Calculated properties

α-cristobalite SiO2(101) with a single-silanol surface concentration of 4.9 × 10¹⁴ cm⁻², reaction Sn-O-H* + LaCp3 → Sn-O-La(C5H5)2* + CpH (next cycle's ligand exchange; following O-H* + SnCl4 → O-SnCl3* + HCl and then O-SnCl3* + H2O → O-SnCl2(OH)* + HCl and then O-SnCl2(OH)* + H2O → O-SnCl(OH)2* + HCl and then O-SnCl(OH)2* + H2O → O-Sn(OH)3* + HCl; the grafted Sn is bonded to one O and one OH of the surface), calculated in a cell of 1.63 square nanometers / transition-state theory on HSE06-D3(BJ)//r²SCAN+rVV10 (remark: r2SCAN+rVV10 missed its lab check on barriers; the products lie above the transition state; the starting surface has a lower form) / log10 of the rate constant of crossing the barrier in s⁻¹ (from the adsorbed state, 100 °C): 2.2 / log10 of the rate constant of crossing the barrier in s⁻¹ (from the adsorbed state, 200 °C): 4.4 / log10 of the rate constant of crossing the barrier in s⁻¹ (from the adsorbed state, 300 °C): 5.8 / log10 of the rate constant of crossing the barrier in s⁻¹ (from the adsorbed state, 400 °C): 6.8
hydrogen-terminated germanium (111) with one Ge-H bond per top-layer atom, etch step (*Ge)GeBr3 → *GeBr + GeBr2(g) (GeBr2 leaving), computational cell spanning 1.25 nm² in the surface plane / transition-state theory on RPBE//r²SCAN+rVV10 (remark: r2SCAN+rVV10 missed its lab check on barriers) / log10 of the rate constant of crossing the barrier in s⁻¹ (25 °C): -1.0 / log10 of the rate constant of crossing the barrier in s⁻¹ (250 °C): 4.9 / log10 of the rate constant of crossing the barrier in s⁻¹ (600 °C): 8.1
β-Si3N4(0001) surface with 6.0 NH2 and 6.0 NH groups per nm², etch step (*N)2(*NH)Si(NH2) + HI(g) → (*N)2(*NH)SiI + NH3(g) (HI replacing NH2), simulation cell with a 1.50 nm² cross-section parallel to the surface / transition-state theory on ωB97M-V//r²SCAN+rVV10 with a CCSD(T) cluster correction (remark: r2SCAN+rVV10 missed its lab check on barriers; a higher saddle may lie on the way; the saddle covers only a later part of the step; the saddle may be that of another motion) / log10 of the rate constant of crossing the barrier in s⁻¹ (from the adsorbed state, 25 °C): -20.4 / log10 of the rate constant of crossing the barrier in s⁻¹ (from the adsorbed state, 250 °C): -5.7 / log10 of the rate constant of crossing the barrier in s⁻¹ (from the adsorbed state, 600 °C): 2.2
H-covered Si(111), reaction SnCl2(g) + H* → SnHCl2* (insertion in a surface bond) at a surface Si atom, 1.15 nm² cell / transition-state theory on HSE06-D3(BJ)//r²SCAN+rVV10 (remark: not checked against measurements) / log10 of the rate constant of crossing the barrier in s⁻¹ (from the adsorbed state, 800 °C): 5.4 / log10 of the rate constant of crossing the barrier in s⁻¹ (from the adsorbed state, 1000 °C): 6.5